Simulation summary

r²SCAN predicts that Cu8Ga7SbO16 (space group P1) has a bulk modulus of 91 GPa.
r²SCAN+rVV10 predicts that ordered Ta<sub>0.5</sub>Nb<sub>0.5</sub>C (space group R-3m) has a bulk modulus of 330 GPa.
r²SCAN predicts that Y<sub>12</sub>Ni<sub>6</sub>Cd (space group Im-3) has a bulk modulus of 57 GPa.
r²SCAN+D4 predicts that ordered ZrSe<sub>1.5</sub>S<sub>1.5</sub> (space group Pm) has a bulk modulus of 34 GPa.